Computed values

Task: estimate the r2SCAN result for interstitial Ti in wurtzite GaN [P63mc] (charge +4, atom: Ga with 4 N at 1.83 to 2.25 Å, 1 Ti at 2.58 Å and 1 Ga at 2.64 Å, 2.6 Å from the defect).
Answer: ground-state q$_{Bader}$(Ga) 1.56 e and Ga Bader charge variation ΔQ with respect to the perfect lattice -0.05 e